When Nb2CuCS2 (space group P3m1) is calculated with DFT-r2SCAN, the ρ_ab (phonon-limited, 300 K) is 47.51 micro-ohm cm, the ρ_ph(300 K) along c is 290.9 micro-ohm cm, the electron-phonon coupling parameter is 0.631 and the mean free path l_e of conduction electrons at 300 K is 3.181 nm.
When PdLaGe (space group P63/mmc, #194) is calculated with DFT-PBEsol (remark: doubtful), the ρ_ab (phonon-limited, 300 K) is 87.55 micro-ohm cm, the ρ_ph(300 K) along c is 250.2 micro-ohm cm, the electron-phonon coupling parameter is 2.193 and the mean free path l_e of conduction electrons at 300 K is 1.365 nm.
When TiCu2Al (space group P4/mmm) is calculated with DFT-r2SCAN, the ρ_ab (phonon-limited, 300 K) is 41.86 micro-ohm cm, the ρ_ph(300 K) along c is 17.36 micro-ohm cm, the electron-phonon coupling parameter is 0.505 and the mean free path l_e of conduction electrons at 300 K is 3.618 nm.
We ran DFT-PBEsol on rock-salt ZrN (space group Fm-3m) (+3% biaxial strain in the (111) plane) and found that its ρ_ab (phonon-limited, 300 K) is 13.23 micro-ohm cm, its ρ_ph(300 K) along c is 12.35 micro-ohm cm, its electron-phonon coupling parameter is 0.713 and its mean free path l_e of conduction electrons at 300 K is 5.638 nm. In the lab, unstrained ZrN (Fm-3m) shows an electron–phonon coupling constant of 0.67. In the lab, unstrained ZrN (NaCl type, Fm-3m) shows a resistivity of 13.6 μΩ cm (298 K). In the lab, unstrained ZrN (cubic (A1), Fm-3m) shows a resistivity of 13.6 μΩ cm.
When Sc3C (space group R-3c, #167) is calculated with DFT-r2SCAN (remark: doubtful), the ρ_ab (phonon-limited, 300 K) is 354.4 micro-ohm cm, the ρ_ph(300 K) along c is 262.0 micro-ohm cm, the electron-phonon coupling parameter is 0.719 and the mean free path l_e of conduction electrons at 300 K is 0.820 nm.
We ran DFT-PBEsol on SnTi4PN2 (space group P-6m2, #187) and found that its ρ_ab (phonon-limited, 300 K) is 19.81 micro-ohm cm, its ρ_ph(300 K) along c is 68.94 micro-ohm cm, its electron-phonon coupling parameter is 0.356 and its mean free path l_e of conduction electrons at 300 K is 6.079 nm.
When CuRh2Mg3 (space group P4/mmm, #123) is calculated with DFT-r2SCAN, the ρ_ab (phonon-limited, 300 K) is 7.669 micro-ohm cm, the ρ_ph(300 K) along c is 6.584 micro-ohm cm, the electron-phonon coupling parameter is 0.191 and the mean free path l_e of conduction electrons at 300 K is 19.20 nm.
When ZrMoCN (space group P31m) is calculated with DFT-r2SCAN, the ρ_ab (phonon-limited, 300 K) is 142.2 micro-ohm cm, the ρ_ph(300 K) along c is 142.9 micro-ohm cm, the electron-phonon coupling parameter is 1.012 and the mean free path l_e of conduction electrons at 300 K is 1.510 nm.
We ran DFT-r2SCAN on Zn3CuY3Si2 (space group P-62m, #189) and found that its ρ_ab (phonon-limited, 300 K) is 56.76 micro-ohm cm, its ρ_ph(300 K) along c is 23.85 micro-ohm cm, its electron-phonon coupling parameter is 0.206 and its mean free path l_e of conduction electrons at 300 K is 9.067 nm.
When Ni2AgSi (space group I4/mcm, #140) is calculated with DFT-r2SCAN, the ρ_ab (phonon-limited, 300 K) is 23.66 micro-ohm cm, the ρ_ph(300 K) along c is 10.08 micro-ohm cm, the electron-phonon coupling parameter is 0.280 and the mean free path l_e of conduction electrons at 300 K is 8.057 nm.
When CuPt2 (space group I4/mmm, #139) is calculated with DFT-PBEsol, the ρ_ab (phonon-limited, 300 K) is 9.590 micro-ohm cm, the ρ_ph(300 K) along c is 12.08 micro-ohm cm, the electron-phonon coupling parameter is 0.357 and the mean free path l_e of conduction electrons at 300 K is 7.356 nm.
We ran DFT-r2SCAN on NbZrHfN3 (space group P63mc, #186) and found that its ρ_ab (phonon-limited, 300 K) is 45.29 micro-ohm cm, its ρ_ph(300 K) along c is 43.26 micro-ohm cm, its electron-phonon coupling parameter is 0.357 and its mean free path l_e of conduction electrons at 300 K is 9.326 nm.